First-principles data

We ran DFT (PBE) on InPS4 in I-4 (+2% biaxial strain in the (001) plane, other dimensions held) (remark: without LO-TO splitting) and found that its highest-frequency Γ mode without LO–TO splitting is 520 cm-1.
When SnCuNiCo in P2$_1$/m (+1.5% uniaxial strain along [001]) is calculated with MACE-MPA-0 (machine-learned potential), the strain energy E$_s$ is 1.531 meV atom⁻¹ and the uniaxial stress (tension positive) is 2.330 GPa.
When NiPb$_2$Se$_2$Te in P3m1 is calculated with MACE-MPA-0 (machine-learned potential) (remark: doubtful: it relaxed to a cell whose proportions differ from the given one's by over 8%), the elastic stiffness constant C$_{44}$ is 34.43 GPa.
When cubic cobalt(II,III) oxide (+1.5% biaxial strain in the (001) plane) is calculated with DFT (PBE) (remark: doubtful), the min. optical phonon freq. at Γ (imag. as negative) is 160.8 cm-1.
When ZnAl2SnO6 in P-3m1 is calculated with MACE-MPA-0+D3(BJ) (machine-learned potential) (remark: without LO-TO splitting), the highest-frequency Γ mode without LO–TO splitting is 806 cm-1.
When PbCdO$_2$ in P4mm is calculated with PBE+D3(BJ), the V/N is 17.7 A^3/atom.
When Ag$_2$BaAs$_2$ in I4/mmm (+4.5% uniaxial strain along [100]) is calculated with SCAN, the DOS near E$_F$ (about ±0.2 eV) is 0.312 states/eV per atom.
We ran PBEsol+U on TiHfPb$_2$O$_6$ in I4mm and found that its V/N is 13.2 A^3/atom.
When Zn$_5$HgS$_5$Te in P3m1 is calculated with DFT (PBE), the V/N is 22.5 A^3/atom.
When orthorhombic LaYO3 in Pnma is calculated with r2SCAN0, the theoretical band-gap energy is 7.47 eV.
We ran DFT (PBEsol) on rutile titanium dioxide (-1.5% biaxial strain in the (100) plane) and found that its strain energy E$_s$ is 4.713 meV atom⁻¹ and its average in-plane stress (tensile positive) is -4.642 GPa.
We ran optB88-vdW on CoTa in P$\bar{6}$m2 and found that its magnetization M is 0.38 Bohr magnetons per atom.
When ordered Sn$_{0.625}$Ge$_{0.375}$O in P4mm (P4mm order with 50% unlike pairs) is calculated with HSE06@PBE, the theoretical E$_g$^dir is 2.133 eV.
When ZnMg$_3$Si$_2$O$_8$ in R$\bar{3}$m (+1.6% biaxial strain in the (0001) plane) is calculated with HSE06@PBE, the theoretical band-gap energy is 5.11 eV.
We ran DFT (PBE) on Zn$_3$Ni$_3$La$_2$Si$_3$ in P$\bar{6}$2m and found that its magnetization M is 0.00 Bohr magnetons per atom.
We ran DFT (PBEsol) on VTiTa$_2$Ge$_4$ in P2/m and found that its V/N is 16.9 A^3/atom.
In the lab, Cu2Se (fluorite, Fm-3m) shows a band gap of 1.2 eV (300 K, direct, uncertain). We ran r2SCAN+D3(BJ) on copper(I) selenide (Cu$_2$Se) in Pn$\bar{3}$m and found that its theoretical E$_g$^dir is 1.887 eV.
When HfTi$_2$BaO$_6$ in R32 (at 6 GPa) is calculated with DFT (r2SCAN), the theoretical band-gap energy is 0.00 eV.
We ran WC on Ni$_3$PdGeSi in Pmma and found that its theoretical band-gap energy is 0.00 eV.
When VTiGe$_2$Si$_2$ in F222 (+1.12% shear strain between [001] and [100]) is calculated with DFT (PBEsol), the nearest-neighbor distance averaged over all atoms is 2.535 angstrom, the shortest Si–X distance (X in the first shell) is 2.526 angstrom and the longest center-to-vertex distance in the Si coordination polyhedron is 2.765 angstrom.
When Al$_6$Zr$_3$Hf$_3$C$_{10}$ in P$\bar{3}$m1 (-1% uniaxial strain along [0001]) is calculated with DFT (PBEsol), the ⟨ε$_⊥$⟩ is 0.185 %.
We ran DFT (PBEsol) on KY2AgO4 in C2/m (-2.4% biaxial strain in the (010) plane) and found that its longest center-to-vertex distance in the Ag coordination polyhedron is 2.641 angstrom and its ε$_⊥$ (normal to the (010) plane) is 1.599 %.
When AuCu$_2$Cl$_3$ in P$\bar{3}$m1 is calculated with DFT (PBEsol), the theoretical density is 7.016 g/cm^3, the nearest-neighbor distance averaged over all atoms is 2.495 angstrom, the length of lattice vector a is 3.386 angstrom, the cell parameter along the c axis is 10.26 angstrom and the mean bond length between the Cu site and its 6 nearest neighbours is 2.459 angstrom.
We ran GW (G0W0@PBE) on SnTiBa$_2$O$_6$ in P4mm (on the lattice of Pb2TiSnO6) and found that its theoretical E$_g$^dir is 3.322 eV.